{"formula": "rhombohedral Ag2IrBr6", "sg": "R-3, No. 148", "xc": "rVV10", "density of states within about 0.2 eV of the Fermi level [states/eV per atom]": 0.957, "shear modulus (Hill average) [GPa]": 9.79, "Young's modulus (Hill average) [GPa]": 26.19, "elastic constant C11 [GPa]": 51.44, "elastic constant C12 [GPa]": 29.38, "elastic constant C13 [GPa]": 16.32}
{"formula": "monoclinic Y4AsC2Se", "sg": "P2/m, No. 10", "xc": "r²SCAN+SOC", "density of states within about 0.2 eV of the Fermi level [states/eV per atom]": 0.435}
{"formula": "tetragonal V2B", "sg": "I4/mcm, No. 140", "case": "at 20 GPa", "xc": "OFR2", "density of states within about 0.2 eV of the Fermi level [states/eV per atom]": 0.550}
{"formula": "tetragonal MoO2", "xc": "r²SCAN", "remark": "doubtful: the cells may differ in a second way, such as a distortion that only some of them made, so their differences needn't come from the stated change", "density of states within about 0.2 eV of the Fermi level [states/eV per atom]": 0.201, "spin polarisation near the Fermi level [%]": 100, "largest spin moment on one atom [μB]": 1.860}
{"formula": "hexagonal CeCu2Al3", "sg": "P6/mmm, No. 191", "xc": "LDA+SOC", "density of states within about 0.2 eV of the Fermi level [states/eV per atom]": 1.417, "largest spin moment on one atom [μB]": 0.315, "largest orbital moment on one atom, in size [μB]": 0.317}
{"formula": "Ti3Se4Te2", "sg": "P-6m2", "case": "on the lattice of Mo3Se4Te2", "xc": "HSE06+D3(BJ)", "density of states within about 0.2 eV of the Fermi level [states/eV per atom]": 0.261}
{"formula": "TiNi6Bi", "sg": "P4/mmm", "xc": "GGA-PBEsol", "density of states within about 0.2 eV of the Fermi level [states/eV per atom]": 0.529}
{"formula": "tetragonal MnPtNi2", "sg": "P4/mmm, No. 123", "case": "at 2.5 GPa", "xc": "HSE", "density of states within about 0.2 eV of the Fermi level [states/eV per atom]": 0.324, "spin polarisation near the Fermi level [%]": -36.83, "largest spin moment on one atom [μB]": 4.207}
{"formula": "Cd4Cu3", "sg": "I4/mmm", "xc": "GGA-PBEsol", "density of states within about 0.2 eV of the Fermi level [states/eV per atom]": 0.260}
{"formula": "TaV2", "sg": "Cmmm", "case": "-0.8% uniaxial strain along [100]", "xc": "GGA-PBEsol", "density of states within about 0.2 eV of the Fermi level [states/eV per atom]": 1.579, "energy relative to the unstrained cell [meV/atom]": 0.292, "uniaxial stress, positive in tension [GPa]": -1.071}
{"formula": "tetragonal FeCo2Ga3", "sg": "P4/mmm, No. 123", "case": "(001)-plane biaxial strain: +3%", "xc": "MVS", "remark": "doubtful: the cells may be in different spin or electronic states, so their differences needn't come from the stated change", "density of states within about 0.2 eV of the Fermi level [states/eV per atom]": 0.825, "spin polarisation near the Fermi level [%]": -34.34, "largest spin moment on one atom [μB]": 2.271}
{"formula": "hexagonal GdGa2", "sg": "P6/mmm, No. 191", "case": "+3% axial strain in the [1-100] direction", "xc": "PBEsol+SOC", "density of states within about 0.2 eV of the Fermi level [states/eV per atom]": 0.597, "largest spin moment on one atom [μB]": 6.803, "largest orbital moment on one atom, in size [μB]": 0.040}
{"formula": "tetragonal WP", "sg": "I41md, No. 109", "xc": "r²SCAN+SOC", "density of states within about 0.2 eV of the Fermi level [states/eV per atom]": 0.503, "mean Fermi velocity [10⁵ m/s]": 4.889}
{"formula": "tetragonal Ca2LaInSi", "sg": "I4mm, No. 107", "case": "(001)-plane biaxial strain: -1.5%", "xc": "HSE", "density of states within about 0.2 eV of the Fermi level [states/eV per atom]": 0.697}
{"formula": "anti-CdI2-type CTa2", "case": "at 7.5 GPa", "xc": "r²SCAN+rVV10", "density of states within about 0.2 eV of the Fermi level [states/eV per atom]": 0.218, "mean Fermi velocity [10⁵ m/s]": 5.056}
{"formula": "trigonal HgBi2", "sg": "P-3m1, No. 164", "xc": "HSE", "remark": "doubtful: it relaxed to a cell whose proportions differ from the given one's by over 8%", "density of states within about 0.2 eV of the Fermi level [states/eV per atom]": 0.195, "mean Fermi velocity [10⁵ m/s]": 7.243}
{"formula": "hexagonal VGe2", "sg": "P6222, No. 180", "case": "(0001)-plane biaxial strain: -2%", "xc": "optB86b-vdW", "remark": "doubtful: the average over energy may be far from the value at the Fermi level itself, and can even change the other way", "density of states within about 0.2 eV of the Fermi level [states/eV per atom]": 0.653}
{"formula": "orthorhombic Li2NbO3", "sg": "Immm, No. 71", "xc": "BLYP", "density of states within about 0.2 eV of the Fermi level [states/eV per atom]": 0.234}
{"formula": "cubic TaPt3", "sg": "Pm-3m, No. 221", "xc": "optB88-vdW", "density of states within about 0.2 eV of the Fermi level [states/eV per atom]": 1.326, "mean Fermi velocity [10⁵ m/s]": 2.481}
{"formula": "monoclinic W2S3", "sg": "P21/m, No. 11", "case": "(001)-plane biaxial strain: +0.5%", "xc": "MVS", "density of states within about 0.2 eV of the Fermi level [states/eV per atom]": 0.253}
{"formula": "tetragonal Sc2FeAl4Ge2", "sg": "I4/mmm, No. 139", "xc": "HISS", "density of states within about 0.2 eV of the Fermi level [states/eV per atom]": 0.316}
{"formula": "tetragonal Fe6CoNi3", "sg": "P4mm, No. 99", "xc": "r²SCAN", "density of states within about 0.2 eV of the Fermi level [states/eV per atom]": 0.633, "spin polarisation near the Fermi level [%]": -57.83, "largest spin moment on one atom [μB]": 2.824}
{"formula": "FeCo2Ni", "sg": "I-4m2", "xc": "HSE", "density of states within about 0.2 eV of the Fermi level [states/eV per atom]": 0.308, "spin polarisation near the Fermi level [%]": -38.52, "largest spin moment on one atom [μB]": 3.241}
{"formula": "cubic ReNiSn", "sg": "F-43m, No. 216", "case": "keeping the MnNiSn lattice", "xc": "WC", "density of states within about 0.2 eV of the Fermi level [states/eV per atom]": 1.373, "mean Fermi velocity [10⁵ m/s]": 2.015, "spin polarisation near the Fermi level [%]": -39.55, "largest spin moment on one atom [μB]": 1.278}